NbCo2Ir (Cmcm) was studied in r2SCAN, where its ΔHf equals -0.28 eV atom⁻¹.

Within r2SCAN, NbRhZn (P-62m) is found to have a ΔHf of -0.42 eV atom⁻¹.

Within r²SCAN+U, Sr4LaMn5O13 (P2/m) is found to have a ΔHf of -2.68 eV atom⁻¹.

Within r2SCAN, Sc2ZrRh3Ge3 (Amm2) is found to have a ΔHf of -1.04 eV atom⁻¹.

Within r2SCAN, SrEuHf2O6 (Cmmm) is found to have a ΔHf of -3.61 eV atom⁻¹.

Within r2SCAN, La8CoRuPd2 (P2/m) is found to have a ΔHf of -0.31 eV atom⁻¹.

Y12Ge5S28 (P1) was studied in r2SCAN, where its ΔHf equals -1.73 eV atom⁻¹.

YAgOS (R-3m) was studied in r2SCAN, where its ΔHf equals -2.18 eV atom⁻¹.